First-principles data

Crystal  Symmetry  System  Functional  Formation energy at the VBM for charge state +1 [eV]  Formation energy at the VBM for charge state 0 [eV]  Formation energy at the VBM for charge state -1 [eV]
KNa2BO3  Pmmn  Si on B's site, in the growth that favours it most  r2SCAN with HSE06 band edges  -0.56  1.79  5.73
Lu2O3  Ia-3  Ce on Lu's site, site 8a at 0 0 0, in the growth that favours it most  r2SCAN with HSE06 band edges  -3.02  0.29  5.60